Simulation summary

- cubic Pb7SiTe8 (Fm-3m, no. 225): HSE06 hybrid DFT computed band-gap energy 0.85 eV